crystal; space group; system; theory; remark; result
LiTiHF₆; P1; -; DFT (r2SCAN); -; volume 11.6 Å³/atom
Ti₄VN₄; I4/m; (130) facet; DFT (r2SCAN); -; surface energy 1.74 J/m2
LaFeGeSi; Cmcm; -; DFT (r2SCAN); the magnetic order is undecided; net magnetic moment 0.00 μB/atom
K₃Na₂Sr₃Nb₄Mo₄O₂₄; C2; -; DFT (r2SCAN); -; formation energy -2.66 eV/atom
SbCNS₃F₆; P-1; -; r²SCAN+rVV10; -; formation energy -1.39 eV/atom
BeCN₂; Pnma; -; AFQMC on cohesion (against r²SCAN); -; correction by AFQMC to the cohesive energy -0.10 eV per atom
TaSn; P-3m1; -; DFT (r2SCAN); -; "density 9.39 g/cm³; energy above competing phases 77 meV/atom; cohesive energy 5.59 eV/atom; states at Fermi level 0.62 per eV per atom"
Cu3NiO5; P-1; -; r²SCAN+U; -; theoretical least direct gap 0.18 eV
ZrTi2O5; C2/m; -; r²SCAN+U; -; "density 4.49 g/cm³; energy above competing phases 115 meV/atom"
In2RuVO8; P2/c; -; DFT (r2SCAN); -; volume 11.3 Å³/atom
CaGe₂Bi₂; P-1; -; DFT (r2SCAN); -; formation energy -0.32 eV/atom
Li₄TaO₄; I4/m; -; DFT (r2SCAN); -; "density 4.77 g/cm³; energy above competing phases 105 meV/atom; cohesive energy 5.22 eV/atom; states at Fermi level 0.03 per eV per atom"